Pca2_1 Hf0.5Zr0.5O2 (001) slab in vacuum (6 cation layers), polar axis c, Hf and Zr in alternate planes, with 1 × (O replaced by NH) on each face per 26 Å² cell, faces named by its polarization as cut / r2SCAN+rVV10 (remark: not checked against measurements; the film left that phase as it relaxed, and what it became depends on the search) / excess stress per surface in the direction of the 5.04 Å cell edge (positive values tensile) 0.20 N/m / excess stress per surface transverse to the 5.04 Å cell edge (positive values tensile) 4.45 N/m / magnitude of the excess shear stress per face along the 5.04 Å cell edge 4.82 N/m